the reaction iPr-dad* → 2 CH3CH(CH3)NCH* on Al/Co-terminated CoAl(110) (iPr-dad: 1,4-diisopropyl-1,4-diazabutadiene) was studied in harmonic transition-state theory on optB88-vdW//rev-vdW-DF2 (remark: the same calculation in rev-vdW-DF2 missed its lab check on barriers), where its 200 °C forward rate constant, log10(k/s⁻¹) equals 9.6, its 300 °C forward rate constant, log10(k/s⁻¹) equals 10.2, its 400 °C forward rate constant, log10(k/s⁻¹) equals 10.7, its log10 of the reverse rate constant in s⁻¹ at 300 °C, per site at unit coverages equals 4.3 and its log10 of the reactive sticking probability at 300 °C equals 0.0.